DFT (r2SCAN) run on ScTiAl6 in P4/mmm, neutral Al vacancy (next to 8 Al, 2 Sc and 2 Ti), 32-atom cell, from the pure elements finished: formation enthalpy = 1.3 eV
hybrid DFT (HSE06) run on Au3AgZn4 in R-3m finished: density of states within about 0.2 eV of the Fermi energy = 0.210 states/eV per atom